DFT results

According to DFT-r2SCAN, Sr2DyCu2GaO7 [Ima2] (remark: 4f levels left out) has a calculated least direct gap of 1.23 eV.
According to DFT-HSE06, C7H6AgF3N4O3S [P2_1] has a calculated least direct gap of 4.89 eV and a calculated band gap with spin-orbit coupling of 4.66 eV.
At the DFT-HSE06 level, C5H7BrO2Pd [P-1] shows a calculated least direct gap of 3.74 eV and a calculated band gap with spin-orbit coupling of 3.64 eV.
According to DFT-HSE06, RbSmCdSe3 [Cmcm] (remark: 4f levels left out) has a calculated least direct gap of 2.93 eV.
According to DFT-HSE06, Ga2TaSbO8 [Cmmm] has a calculated least direct gap of 3.56 eV, a calculated band gap with spin-orbit coupling of 3.51 eV and a calculated least direct gap with spin-orbit coupling of 3.57 eV.
At the DFT-HSE06 level, CuSn(NH3)2(OH)6 [P-1] shows a calculated least direct gap of 4.38 eV and a calculated band gap with spin-orbit coupling of 4.34 eV.
According to GW (G0W0 from r2SCAN), half-Heusler TiPtSn has a calculated least direct gap of 1.70 eV, a quasiparticle weight at valence top of 0.71, a quasiparticle weight at conduction bottom of 0.71, a calculated band gap with spin-orbit coupling of 0.87 eV and a calculated least direct gap with spin-orbit coupling of 1.61 eV.
According to DFT-HSE06, Cu2ZnSnSe3S [P1] has a calculated least direct gap of 0.91 eV, a calculated band gap with spin-orbit coupling of 0.86 eV and a calculated least direct gap with spin-orbit coupling of 0.86 eV. Measurements on Cu2ZnSn(S0.25Se0.75)4 (alloy, kesterite, I-4) find an optical gap of 1.1 eV (film, solar cell absorber, S/(S+Se) ratio by EDS, external quantum efficiency).
At the DFT-HSE06 level, Sr2PtO4 [Cmce] shows a calculated least direct gap of 1.59 eV, a calculated band gap with spin-orbit coupling of 1.55 eV and a calculated least direct gap with spin-orbit coupling of 1.55 eV.
According to DFT-HSE06, K2SrV4O12 [P4/nbm] has a calculated least direct gap of 4.60 eV and a calculated band gap with spin-orbit coupling of 4.60 eV.
According to DFT-HSE06, Li2Sr4Cd3P6 [Cmcm] has a calculated least direct gap of 1.39 eV and a calculated band gap with spin-orbit coupling of 1.33 eV.
At the DFT-HSE06 level, Pr2Cu2O5 [Pbam] (remark: 4f levels left out) shows a calculated least direct gap of 3.34 eV.